crystal; symmetry; system; functional; remark; result
reactant complex (RC) for ZrF4 + CH3CH(CH3)OH → Zr(CH3CH(CH3)O)F3 + HF (protolysis, gas phase); -; spin multiplicity 1; ωB97X-D3(BJ); -; "H-F distance (bond that the reaction forms) 2.36 Å; H-F Mayer bond order (bond that the reaction forms) 0.00"
the aqueous half-reaction [VOF(OH)2] + 2 H2O + H⁺ + e⁻ ⇌ [VOF(OH)(H2O)3]; -; -; ωB97M-V/SMD//B3LYP-D4 with no outer waters; "this method missed its lab check; the method's mean absolute error on like measurements is 0.49 V"; standard reduction potential vs SHE 0.66 V
gas-phase formation of Nb(PH2)Cl4 and HCl from NbCl5 and PH3 by protonolysis; -; -; transition-state theory with Eckart tunneling on PW6B95-D3(BJ)//ωB97X-D3(BJ); the same calculation in ωB97M-V missed its lab check on rates; "log10 of the rate constant in cm³ molecule⁻¹ s⁻¹ (100 °C, high-pressure limit) -25.0; log10 of the rate constant in cm³ molecule⁻¹ s⁻¹ (200 °C, high-pressure limit) -22.5; log10 of the rate constant in cm³ molecule⁻¹ s⁻¹ (300 °C, high-pressure limit) -20.8; log10 of the rate constant in cm³ molecule⁻¹ s⁻¹ (400 °C, high-pressure limit) -19.6"
AlN(10-10) slab, initially bare, with F surface coverage of 8.6 atoms per square nanometre; -; 0.93 nm^2 surface supercell; r²SCAN+rVV10; "a rebuilt layer, which a real surface needn't reach; from a provisional projection"; "mean F-Al ICOHP (added F bonded to 1 Al) -7.90 eV; mean F-Al bond order ICOBI (added F bonded to 1 Al) 0.66"
gas-phase dissociative electron attachment e⁻ + SiPhF3 → SiF3 + Ph⁻; -; -; CCSD(T)//ωB97X-D3(BJ); not checked against measurements; thermochemical threshold energy at 0 K 3.62 eV
orthorhombic Hf0.5Zr0.5O2 (space group Pbca, antipolar); -; on a (011) polar-phase template at +1% epitaxial strain, in its own energetically favored orientation, one Hf16Zr16O64 quasirandom configuration; DFT-r2SCAN; not checked against measurements; energy relative to the polar Pca21 film -6.6 meV per formula unit
4H-silicon carbide; P63mc, hexagonal; Mg–B complex (Mg(Si)–B(Si)), 4H polytype, charge -2, spin 1/2, on the quasi-cubic site of Si and the quasi-cubic site of Si, about C1 symmetry, nucleus: Si with 4 C at 1.87 to 1.90 Å, 1.87 Å from the atom with the most spin; r²SCAN on HSE06 geometries; -; net spin on the atom (in its Voronoi cell) 0.003 electrons
Ir(111) with no preadsorbed species; -; band of the Mo-O stretch of O bonded to Ir and Mo (one mode per cell) at the reacting site after the step MoO2Cl* → MoO2* + Cl* (earlier: MoO2Cl2 dissociates at its bond to Cl), supercell cross-section 1.0 nm²; rev-vdW-DF2; the product may have lower forms; mean length of the stretching bonds 1.812 Å
ZnInGaO4 (indium gallium zinc oxide); R3m, rhombohedral; Pb incorporated on the Ga sublattice, modeled as ordered, q = +1 defects at 1E20/cm³, no phonon scattering by electrons or holes; HSE06 (partly with r²SCAN force constants) + T-matrix and Boltzmann transport; "the same calculation in r2SCAN missed its lab check on dopants that give free carriers; the defect's scattering is probably a little low; the real, disordered material conducts heat much less well"; "mean phonon-defect scattering rate from the force-constant change alone (0.5 THz) 0.0053 ns⁻¹; mean phonon-defect scattering rate from the force-constant change alone (1 THz) 0.082 ns⁻¹; mean phonon-defect scattering rate from the force-constant change alone (1.5 THz) 0.46 ns⁻¹; mean phonon-defect scattering rate from the force-constant change alone (2 THz) 2.2 ns⁻¹; mean phonon-defect scattering rate from the force-constant change alone (3 THz) 28 ns⁻¹; mean phonon-defect scattering rate from the force-constant change alone (4 THz) 27 ns⁻¹"
zincblende aluminum arsenide; -; vacancy–Si complex (V(Al)–Si(Al)), Cs geometry, charge q = -2; DFT-r2SCAN; -; "mean distance from Si to 4 As neighbours (for the defect's Si, 64-site cell, one k-point) 2.404 Å; net spin moment 0 μB"
precursor complex for gas-phase protolysis, Ti(CH3CH(CH3)O)4 + HCOOH → Ti(CH3CH(CH3)O)3(HCOO) + CH3CH(CH3)OH; -; spin multiplicity 1; ωB97X-D3(BJ); -; "entropy at 298 K and 1 bar relative to the separated reactants -178.3 J/(mol K); total Hirshfeld charge on the first reactant's atoms -0.03 e"
diffusion of the interstitial H along the coincidence interface of RuAl(110) with N-terminated TiN(111); -; 13:21 surface unit cells, twist angle 11.3°, in-plane strain in TiN of 1.7% and -1.2%; RPBE; "the same calculation in r2SCAN missed its lab check; an idealized interface"; segregation energy from the same defect in bulk RuAl (negative if bound) -0.24 eV
gaseous SiMe2(NH2)2; -; name: diaminodimethylsilane; G0W0@ωB97X-D3(BJ)//ωB97X-D3(BJ); -; "binding energy of occupied level 7 (counted from the highest, with levels of like energy grouped) 14.3 eV; binding energy of occupied level 8 (counted from the highest, with levels of like energy grouped) 14.5 eV; binding energy of occupied level 9 (counted from the highest, with levels of like energy grouped) 16.5 eV; binding energy of occupied level 10 (counted from the highest, with levels of like energy grouped) 17.1 eV"
amorphous oxide of Ga and Zn in the atomic ratio 5:1; -; "O atom (bonded to 3 Ga; 3.78 Å from the defect) at an O vacancy (charge +2; the missing O was bonded to 2 Ga and 1 Zn; nearest metals Ga at 2.0 Å, Ga at 2.1 Å, Zn at 2.5 Å, Ga at 3.6 Å and Zn at 3.7 Å)"; DFT-r2SCAN; "not checked against measurements; a learned potential made the glass; without the cell's charged background, about 0.2 eV higher per unit of positive charge; with the core hole its sign may differ"; "initial-state O 1s binding-energy shift (relative to its element's mean in the defect-free film) 0.66 eV; initial-state O 1s binding-energy shift (relative to the same atom without the defect) 0.35 eV"
monoclinic ZrO2; P21/c; N on O's site, on the O site with 3 Zr neighbours at a mean 2.09 Å, net spin 1 μB at charge +4 and 0 μB at charge +3, in a metastable form at charge +3; DFT-HSE06; "it has rearranged away from the named sites; one charge is never the lowest (negative U); such values missed their lab check"; emission width at 0 K (electron capture at charge +4) 0.52 eV
amorphous oxide of Ga and Zn in the atomic ratio 1:5; -; "Zn atom (bonded to 4 O; 3.97 Å from the defect) at an O vacancy holding one H (charge -1; as H on metal; the missing O was bonded to 2 Ga and 1 Zn; nearest metals Ga at 1.4 Å, Ga at 1.6 Å, Zn at 1.7 Å, Zn at 3.2 Å and Zn at 3.3 Å)"; LAK on r²SCAN geometries; "such values missed their lab check; a learned potential made the glass; it may ionize in a larger cell; metals trap two of the electrons, and in HSE06 such forms are almost never as stable as charge +1"; quadrupole coupling C_Q of ⁶⁷Zn 20.4 MHz
monoclinic HfO2; P21/c; Ba on Hf's site next to F on O's site, in its lowest form at each charge; DFT-r2SCAN; "its two charges lie on unlike sites or axes; one charge would lose its carrier to a band; not checked against measurements"; "transition level above valence band (-1/-3) 4.78 eV; pressure coefficient of the transition level's height above the valence band (-1/-3) 13 meV/GPa; pressure coefficient of the transition level's depth below the conduction band (-1/-3) -8 meV/GPa"
bare Co(0001) facet; -; reaction TiCl4 → TiCl3* + Cl* (dissociative adsorption), periodic surface cell, 0.84 nm²; r²SCAN+rVV10; -; "Ti-Cl distance at the transition state (a bond that the reaction breaks) 2.67 Å; lower bound on the transition state's imaginary frequency 35 cm-1"
rutile (titania); -; Ti monovacancy, net magnetization 0 μB (q = -2), 1 μB (q = -3), metastable geometry for q = -3; DFT-r2SCAN; "one charge is never the lowest (negative U); one charge would lose its carrier to a band; depends on the cell's size; the host also self-traps holes; such values missed their lab check"; emission width at 0 K (hole capture at charge -3) 0.37 eV
CuAl2 (copper dialuminide); I4/mcm, tetragonal; In randomly substituted for Al, Al-site fraction 9%, overall site fraction 6.2/100; DFT-PBEsol; -; density of states at the Fermi level 0.33 states/(eV atom)
rock salt-type GaN:Li,Ta (4.17% Li, 4.17% Ta, relative to all cations); -; σ = 0, single SQS configuration, Ga44Li2Ta2N48; r²SCAN+rVV10; -; "mean Bader charge of Ga 1.75 e; mean Bader charge of Ta 2.67 e; mean Bader charge of Li 0.89 e; mean Bader charge of N -1.76 e"
dissociation of adsorbed NHNH into 2 adsorbed NH on Pt(111); -; -; optB88-vdW//rev-vdW-DF2; the same calculation in rev-vdW-DF2 missed its lab check; "activation barrier from the adsorbed reactant 1.44 eV; energy of the transition state relative to the gas-phase reactant -0.07 eV"
AbC AbC stacking configuration of the parallel MgBr2-on-HfSe2 bilayer; -; anion positions in capital letters, lowest plane first, strained to remove the lattice mismatch; rev-vdW-DF2; "not checked against measurements; sensitive to the choice of valence shells"; interlayer spacing between the facing atomic planes 3.178 Å
aqueous oxidation of the Si(OH)2-Si back bond at an edge site of an H-capped Si10 cluster modelling silicon (100), by H2O2 with NH3; -; stepwise oxidation mechanism, with 3 additional explicit waters, etchant as a preformed complex at 1 M; LC-ωPBE-D3(BJ)/SMD//B3LYP-D4; "this method missed its lab check; the change with temperature is unreliable"; log10 of the Eyring rate per bond in s⁻¹ (80 °C, 1 mol/L of preassociated etchant) 1.3